First-principles data

With HSE06@PBE, we obtain for AlBNP (P3m1) (ε_biax = -1% in the (0001) plane) a calculated E_g (direct) of 2.192 eV.
With PW91, we obtain for Co3Cu3NiZn (P-6m2) (4 GPa) a density of states N(E) averaged over approximately E_F ± 0.2 eV of 0.810 states/eV per atom, a spin polarization around the Fermi energy of -52.83 % and a maximum local spin moment of 1.504 Bohr magnetons.
Calculations on a free-standing 2D crystal of germanium(II) sulfide with PBEsol yield an ionization potential (IP) of 4.6 eV.
With PBE, we obtain for Ba2O6SnTi (Fm-3m) (remark: without LO-TO splitting) a top zone-centre optical mode of 716 cm^-1.
Calculations on C2SiTi (R3m) with PBEsol yield an incompressibility of 190 GPa.
With PBE0, we obtain for HfO5S (Pnma) a calculated E_g (direct) of 6.523 eV.
With HSE06, we obtain for cubic lanthanum aluminium oxide (Pm-3m) ([111] axis strained uniaxially by -4.5%) a calculated bandgap energy of 4.7 eV. In experiments on unstrained LaAlO3 (amorphous), the band gap is 5.6 eV.
Calculations on B2FeMo (Pmc2_1) with r²SCAN yield a net spin moment of 0.6 Bohr magnetons per atom.
Calculations on ordered Ta0.5Nb0.5N (P-6m2) (P-6m2 ordering, 25% unlike pairs) with PBEsol yield a V/N of 11 Å³/atom.
Calculations on B8 baria (ε_biax = -0.5% in the (0001) plane) with PBE+D3(BJ) yield a ΔE vs. the undeformed cell of 0.593 meV per atom and a ⟨σ_∥⟩ (tension positive) of -0.811 GPa.
With PBEsol, we obtain for Y3TiO6 (P-62m) (+1.5% biaxial strain in the (0001) plane) a V/N of 17 Å³/atom.
With SCAN, we obtain for a free-standing 2D crystal of tungsten(IV) selenide a lowest q = 0 optical phonon frequency ν_opt (minus sign if imaginary) of 182.4 cm^-1.
With PBEsol, we obtain for GdO3Y (P3m1) ([1-100] axis strained uniaxially by -1%) a cell parameter a of 3.650 angstrom, a c-axis lattice parameter of 5.821 angstrom, a volumetric mass density of 7.211 g/cc, a mean nearest-neighbor separation of 2.268 angstrom, a shortest Gd–neighbor distance in the first coordination shell of 2.215 angstrom and a maximum first-shell bond length around gadolinium of 2.577 angstrom.
Calculations on 14H-SiC (P3m1) (+0.5% biaxial strain in the (10-10) plane) with GFN1-xTB (tight binding) (remark: doubtful) yield a CBM effective mass of 0.63 mₑ. Experiment gives unstrained SiC (α, P63mc) an electron mass of 0.6 m_e (averaged effective mass).
With PBEsol, we obtain for Cd3SeTe2 (I-4m2) ([100] axis strained uniaxially by -2.4%) a CBM effective mass of 0.05 mₑ.
Calculations on Cr2Si (P-3m1) with PBE (remark: doubtful) yield a V/N of 12 Å³/atom.